{"compound": "gaseous HfCl3(NHEt)", "method": "PBE0-D3(BJ)", "dipole moment [D]": 3.13, "HOMO energy [eV]": -7.69, "calculated HOMO-LUMO gap [eV]": 6.18, "zero-point energy [kJ/mol]": 224.5, "standard entropy at 298 K [J/(mol K)]": 456, "harmonic wavenumber of the strongest infrared band [cm-1]": 387}
{"compound": "anatase cell of 8 TiO2 units with 1 Mg and 1 W occupying Ti positions", "system": "lowest-energy config. found, stress = 0, SG P-42m", "method": "r2SCAN+rVV10", "remark": "not checked against measurements", "largest displacement of O from its ideal site [Å]": 0.09}
{"compound": "2,2,6,6-tetramethyl-3,5-heptanedione (enol) adsorbed on bare TiN(100)", "system": "coverage 0.56 per nm², intact", "method": "r2SCAN+rVV10", "shortest bond from adsorbate C to surface Ti [Å]": 2.30, "shortest bond from adsorbate O to surface Ti [Å]": 2.01, "largest change in C-O bond length on adsorption [Å]": 0.188, "largest change in C-C bond length on adsorption [Å]": 0.121, "largest change in O-H bond length on adsorption [Å]": -0.043}
{"compound": "N_O in amorphous In-Ga-Zn-O (In:Ga:Zn = 2:2:1)", "system": "at an O position whose bonds to In were 2.10, 2.11, 2.16 and 2.65 Å long before the defect was created", "method": "r2SCAN", "remark": "a learned potential made the glass; not checked against measurements, and a related check on crystals missed; one site in one model", "transition level above valence band (+1/-1) [eV]": 0.37}
{"compound": "gas-phase ion-pair formation e⁻ + GeF4(NHMe2) → GeF4⁻ + HNMe2⁺ + e⁻", "method": "r2SCAN-D4//ωB97X-D3(BJ)", "remark": "not checked against measurements", "thermochemical threshold energy at 0 K [eV]": 7.42}
{"compound": "bixbyite In2O3", "space_group": "Ia-3", "system": "vacancy of In, charge +2, spin 3/2, on the In site with 6 O at a mean 2.19 Å, about C2 symmetry, nucleus: In with 6 O at 2.15 to 2.24 Å, 4.79 Å from the atom with the most spin", "method": "r2SCAN on HSE06 geometries", "remark": "a lower, rearranged state exists; the state is in doubt; the ground state is unsure; the isotropic part lacks core polarization", "isotropic ¹¹⁵In hyperfine coupling a [MHz]": -9.20, "axial ¹¹⁵In hyperfine coupling b (A∥ = a + 2b) [MHz]": -0.17}
{"compound": "amorphous ternary oxide containing indium and zinc in a mole ratio of 1 to 3", "system": "Zn atom (bonded to 4 O; 3.99 Å from the defect) (the lower in coupling of 2 such) at an O vacancy holding one H (charge -1; as H on metal; the missing O was bonded to 1 In and 3 Zn; nearest metals Zn at 1.5 Å, Zn at 1.7 Å, Zn at 1.8 Å, Zn at 2.6 Å and Zn at 2.9 Å)", "method": "r2SCAN", "remark": "such values missed their lab check; a learned potential made the glass; metals trap two of the electrons, and in HSE06 such forms are almost never as stable as charge +1", "quadrupole coupling C_Q of ⁶⁷Zn [MHz]": -20.6, "field-gradient asymmetry η": 0.87}
{"compound": "C6H6/Mo(111)", "method": "rev-vdW-DF2", "remark": "this method missed its lab check", "adsorption energy (negative if bound) [eV]": -1.95, "formation energy (against CH4(g) and H2(g)) [eV]": 4.41}
{"compound": "cubic Y2O3", "space_group": "No. 206", "system": "O–O complex (O_i–O_i), charge -2, atom: Y with 7 O at 2.16 to 2.48 Å, 2.2 Å from the defect", "method": "r2SCAN", "Bader charge of Y (ground state) [e]": 2.20, "change in the Bader charge of Y (from the perfect crystal) [e]": 0.00}
{"compound": "monoclinic HfO2", "space_group": "No. 14", "system": "oxygen divacancy (V_O–V_O), charge +1, spin 1/2, on the O site with 4 Hf at a mean 2.20 Å and the O site with 3 Hf at a mean 2.08 Å, about C1 symmetry, nucleus: Hf with 7 O at 2.04 to 2.25 Å, 3.39 Å from the atom with the most spin", "method": "r2SCAN on HSE06 geometries", "net spin on the atom (in its Voronoi cell) [electrons]": 0.005}
{"compound": "gaseous GaF2Br", "system": "name: bromodifluorogallium", "method": "ωB97M-V//ωB97X-D3(BJ)", "Ga 4s share of the extra electron's orbital in the relaxed anion [%]": 41, "Ga 4p share of the extra electron's orbital in the relaxed anion [%]": 20, "Br 4p share of the extra electron's orbital in the relaxed anion [%]": 17, "F 2p share of the extra electron's orbital in the relaxed anion [%]": 13, "share of the extra electron's orbital in the relaxed anion that lies outside the free atoms' occupied shells [%]": 8, "root-mean-square radius of the extra electron's orbital in the relaxed anion [Å]": 2.0}
{"compound": "gaseous InMe(PH3)", "system": "name: methyl(phosphine)indium", "method": "ωB97M-V//ωB97X-D3(BJ)", "ground-state spin multiplicity": 1}
{"compound": "via-interface model of hcp Ru(0001) below and above 3 atomic planes of Ta-terminated rock-salt TaN(111)", "system": "bottom layer first, near-coincidence cell with 4, 3 and 4 surface unit cells, strain no more than 0.3%, twist angles between neighbouring crystals' close-packed directions θ_1 = 30°, θ_2 = 30°", "method": "r2SCAN + Landauer transport", "remark": "this method missed its lab check on sharp joins of pure metals; an idealized interface", "specific resistance [fΩ m²]": 0.914, "mean electron reflection probability [%]": 60.3, "Landauer conductance per area [×10¹⁵ S/m²]": 0.6603}
{"compound": "aqueous [Hf(HO2)(O2)(OH)3(H2O)]²⁻", "system": "pentagonal bipyramidal, singlet, ligand bound by 3 O, protonated at O; ligand, in any protonation state: peroxide", "method": "B3LYP-D4/C-PCM with 12 explicit outer waters", "mean bond length from Hf to the ligand's O [Å]": 2.136, "mean bond length from Hf to hydroxide [Å]": 2.118, "mean bond length from Hf to water [Å]": 2.366, "number of hydrogen bonds donated to the outer waters": 4, "number of hydrogen bonds accepted from the outer waters": 11}
{"compound": "HN(CH3)2 on Si-terminated tetragonal WSi2(112)", "method": "RPBE//rev-vdW-DF2", "remark": "the same calculation in rev-vdW-DF2 missed its lab check on binding energies", "harmonic free energy of adsorption at 10 Pa (200 °C) [eV]": 0.61, "harmonic free energy of adsorption at 10 Pa (300 °C) [eV]": 0.86, "harmonic free energy of adsorption at 10 Pa (400 °C) [eV]": 1.12}
{"compound": "Pca2₁ ZrO2 with 12.5% Bi on cation sites, compensated by vacancies on 3.12% of O sites", "system": "cell relaxed to zero stress, single Zr28Bi4O62 SQS, all units switched together through Pbcm, oxygen penetrating the cation planes", "method": "LDA", "remark": "the same calculation in r2SCAN+rVV10 missed its lab check; real films switch at far lower fields", "intrinsic coercive field from the path's steepest slope (forward) [MV/cm]": 14.8, "intrinsic coercive field from the path's steepest slope (backward) [MV/cm]": 12.8}
{"compound": "HI* dissociation into H* + I* over Si-terminated PtSi(011) (axis order b < a < c)", "method": "rev-vdW-DF2", "remark": "not checked against measurements", "reaction energy (each species adsorbed separately) [eV]": -1.96}
{"compound": "low-density amorphous InGaZnO4 (4.75 g/cm³)", "system": "O atom (bonded to 1 In and 2 Ga at 1.83 to 2.15 Å), quenched structure 8, no defects", "method": "LAK on r2SCAN geometries", "remark": "such values missed their lab check; a learned potential made the glass", "quadrupole coupling C_Q of ¹⁷O [MHz]": 4.55}
{"compound": "gas-phase ion-pair formation e⁻ + AlH2(NHMe) → AlH2⁻ + NHMe⁺ (rearranged) + e⁻", "method": "CCSD(T)//ωB97X-D3(BJ)", "remark": "not checked against measurements", "thermochemical threshold energy at 0 K [eV]": 9.22}
{"compound": "clean Cu(111)", "system": "reaction RuCpEt(CO)2 → Ru(C5H5)(CO)2* + Et* (RuCpEt(CO)2 = dicarbonyl(cyclopentadienyl)(ethyl)ruthenium), supercell area 0.88 nm², p_gas = 10 Pa", "method": "transition-state theory on optB88-vdW//r2SCAN+rVV10", "remark": "r2SCAN+rVV10 missed its lab check on sticking probabilities; a lower path may exist; the saddle may be that of another motion; with estimated vibrations", "Arrhenius activation energy of the reaction from the adsorbed state (250 °C) [eV]": 0.96, "log10 of the rate constant of the reaction from the adsorbed state in s⁻¹ (250 °C)": 2.3, "log10 of the reverse rate constant in s⁻¹ (250 °C)": -0.7, "log10 of the reaction probability per collision (250 °C)": -7.9}
{"compound": "the C11b MoSi2(110) / C11b WSi2(110) junction", "system": "listed from the bottom up, strained by up to 0.2%, close-packed rows parallel", "method": "PBEsol", "remark": "the same calculation in r2SCAN missed its lab check; an idealized interface", "work of adhesion (between the lower MoSi2 and the upper WSi2) [J/m²]": 4.97}
{"compound": "amorphous ZrSiO4 network", "system": "reaction Zr-O + H2O → Zr-OH + H-O of one molecule with one Zr-O bond, at a representative 1.99 Å Zr–O bond, with the attacked Zr coordinated by 8 O, and the leaving O by 1 Si and 1 Zr at 160° to that bond", "method": "r2SCAN+rVV10", "remark": "this method missed its lab check on reaction energies; a learned potential made the glass; other bonds change too; the search is unsure in glasses with a metal; the attacked bond doesn't fully break", "reaction energy (from the free gas and the empty glass, negative if favourable) [eV]": 0.78}
{"compound": "Ir-Ir contact between fcc (111) faces with interfacial N at 12.1 at/nm²", "system": "aligned leads with parallel close-packed rows, layers given bottom to top", "method": "r2SCAN", "remark": "this method missed its lab check; an idealized interface", "work of separation (at the weakest cut) [J/m²]": 2.15}
{"compound": "adsorbed AlClF on Al-terminated Al3Ta(110)", "method": "RPBE//rev-vdW-DF2", "remark": "the same calculation in rev-vdW-DF2 missed its lab check", "formation energy (against Al(s), HCl(g), HF(g) and H2(g)) [eV]": -2.90}
{"compound": "amorphous Na2Si2O5 network", "system": "reaction Na-O + H2O → Na-OH + H-O of one molecule with one Na-O bond, single typical site, bond length 2.33 Å, first shell of target Na: 5 O, of leaving O: 1 Si and 3 Na, angles to the bond at O: 94°, 101°, 113°", "method": "r2SCAN+rVV10", "remark": "a learned potential made the glass; other bonds change too", "zero-point correction to the energy of the molecule beside the bond before it reacts (relative to the free gas and the empty glass) [eV]": 0.11}
{"compound": "α-AlF3(01-12) at its fivefold site", "system": "reaction AlI2* + F* + SiI4(g) → AlI3* + SiFI3(g) at a top Al atom (originally bonded to 5 F), 1.92 nm² cell", "method": "ωB97M-V//r2SCAN+rVV10", "remark": "not checked against measurements; a state may be metastable", "reaction energy of the ligand's uptake [eV]": 1.10}
{"compound": "CH3CCH adsorbed on Ru/Si-terminated CsCl-type RuSi(110)", "method": "detailed balance with unit sticking on RPBE//rev-vdW-DF2", "remark": "the same calculation in rev-vdW-DF2 missed its lab check on binding energies", "log10 of the desorption rate constant in s⁻¹ (200 °C)": 9.3, "log10 of the desorption rate constant in s⁻¹ (300 °C)": 10.8, "log10 of the desorption rate constant in s⁻¹ (400 °C)": 11.7}
{"compound": "the reaction Ti(CH3)Cl3* → Ti(CH3)Cl2* + Cl* on Si-terminated C54-TiSi2(111)", "method": "harmonic transition-state theory on r2SCAN+rVV10//rev-vdW-DF2", "remark": "the same calculation in rev-vdW-DF2 missed its lab check on barriers", "log10 of the forward rate constant in s⁻¹ (200 °C)": 4.6, "log10 of the forward rate constant in s⁻¹ (300 °C)": 6.1, "log10 of the forward rate constant in s⁻¹ (400 °C)": 7.1, "log10 of the reaction probability per collision from the gas (300 °C)": -3.0}
{"compound": "BaRh3Pb6", "space_group": "Cmcm", "system": "r2SCAN structure, axes c < a < b", "method": "PBEsol", "ballistic conductance per area (across the (111) plane) [×10¹⁵ S/m²]": 0.391}
{"compound": "gas-phase dissociative electron attachment e⁻ + TaEtCl2 → TaEtCl⁻ + Cl", "method": "ωB97M-V//ωB97X-D3(BJ)", "remark": "not checked against measurements; a ground state's spin is unsure", "thermochemical threshold energy at 0 K [eV]": 3.90}
{"compound": "silanol-terminated SiO2(101) in the α-cristobalite structure, α_OH = 4.9 OH/nm² (single silanols only)", "system": "reaction O-Hf(C5H5)(NMe2)(OH)* + H2O → O-Hf(C5H5)(OH)2* + HNMe2 (co-reactant's ligand exchange; following O-H* + HfCp(NMe2)3 → O-Hf(C5H5)(NMe2)2* + HNMe2 and then O-Hf(C5H5)(NMe2)2* + H2O → O-Hf(C5H5)(NMe2)(OH)* + HNMe2; the grafted Hf is bonded to one O of the surface), 1.63 nm² simulation cell", "method": "ωB97M-V//r2SCAN+rVV10", "remark": "not checked against measurements", "adsorption energy before reaction (negative if bound) [eV]": -0.66, "reaction energy (from the separated reactants to the separated products) [eV]": -0.55, "reaction energy (from the separated reactants to the adsorbed products, before desorption) [eV]": -1.39, "desorption energy of the gaseous product [eV]": 0.84}
{"compound": "C", "space_group": "No. 227", "system": "H–vacancy complex (H_i–V_C), charge 0, spin 3/2, about C3v symmetry, nucleus: C with 4 C at 1.53 to 1.55 Å, 2.39 Å from the atom with the most spin, mean of 9 alike", "method": "HSE06", "remark": "a state with opposed spins is lower; not HSE06's ground state", "principal ¹³C hyperfine value (smallest in size) [MHz]": 10.0, "principal ¹³C hyperfine value (middle in size) [MHz]": 10.1, "principal ¹³C hyperfine value (largest in size) [MHz]": 15.8, "core-polarization part of the isotropic ¹³C hyperfine coupling [MHz]": -1.74}